Computed values

With HSE06 + spin-orbit coupling, we obtain for holes in TaSeO₅ (space group P1) (remark: The holes are so heavy that they may hop rather than move in bands, which the calculation assumes) a (S²σ/τ)_max at T = 300 K of 7.3 ×10¹⁰ W/(m K² s), a (S²σ/τ)_max at T = 600 K of 7.8 ×10¹⁰ W/(m K² s) and a (S²σ/τ)_max at T = 900 K of 7.4 ×10¹⁰ W/(m K² s).